Calculated properties

According to r2SCAN on HSE06 geometries, tin substituting for silicon in β-Si3N4 (space group P63/m) (charge -1, spin 1/2, about Cs symmetry, nucleus: N with 3 Si at 1.74 to 1.77 Å, 3.03 Å from the atom with the most spin) (remark: this charge is never the stable one; in a test radical the isotropic part was over 25% off the all-electron value) has an isotropic hyperfine parameter A_iso of ¹⁴N of 4.84 MHz and a ¹⁴N anisotropic hyperfine constant b (A∥ = a + 2b) of 1.32 MHz.